DFT results

Ge on Zr's site next to N on O's site in monoclinic ZrO2 (space group P21/c) (charge 0, spin 1/2, on the O site with 3 Zr at a mean 2.09 Å, about C1 symmetry, nucleus: Zr with 6 O at 2.03 to 2.27 Å and 1 N at 2.28 Å, 2.28 Å from the atom with the most spin) was studied in PBEsol on HSE06 geometries (remark: this charge is never the stable one; the isotropic part lacks core polarization), where its axial hyperfine parameter b of ⁹¹Zr (defined by A∥ = a + 2b) equals 0.71 MHz.